SrAsH (space group P21/m) by r²SCAN (remark: without LO-TO splitting) -> highest Γ-point phonon frequency 1998 cm^-1
Y2OH4 (space group R-3m, no. 166) by MACE-MPA-0 (machine-learned potential) (remark: without LO-TO splitting) -> highest Γ-point phonon frequency 1411 cm^-1
CsSnFBr2 (space group P21/m, no. 11), 6 GPa by PBEsol+D3(BJ) (remark: without LO-TO splitting) -> highest Γ-point phonon frequency 436 cm^-1
half-Heusler HfPtGe, +2.4% axial strain in the [001] direction by r²SCAN (remark: without LO-TO splitting) -> highest Γ-point phonon frequency 181 cm^-1
Ra3SrO4 (space group Cmmm, no. 65) by PET-MAD-S 1.6 (machine-learned potential) (remark: without LO-TO splitting) -> highest Γ-point phonon frequency 362 cm^-1
TaNiGa (space group F-43m, no. 216), ε_biax = -2% in the (001) plane by optB88-vdW (remark: without LO-TO splitting) -> highest Γ-point phonon frequency 277 cm^-1
TiIrCoGe (space group I-4m2, no. 119), +1% axial strain in the [001] direction by r²SCAN (remark: without LO-TO splitting) -> highest Γ-point phonon frequency 299 cm^-1
Hf2ZrRh (space group P4/mmm, no. 123), -1.6% axial strain in the [110] direction by r²SCAN (remark: without LO-TO splitting) -> highest Γ-point phonon frequency 185 cm^-1
Zr2S (space group P-3m1, no. 164) by HSE06 (remark: without LO-TO splitting) -> highest Γ-point phonon frequency 372 cm^-1
SrTl2P2 (space group P63/mmc, no. 194) by PET-OMAD-S (machine-learned potential) (remark: without LO-TO splitting) -> highest Γ-point phonon frequency 251 cm^-1
AlCl3 (space group R-3), at 1.5 GPa by CHGNet 0.3.0+D3(BJ) (machine-learned potential) (remark: without LO-TO splitting) -> highest Γ-point phonon frequency 392 cm^-1
CdHg4Se2Te3 (space group I-4m2, no. 119) by PET-MAD-S 1.6 (machine-learned potential) (remark: without LO-TO splitting) -> highest Γ-point phonon frequency 155 cm^-1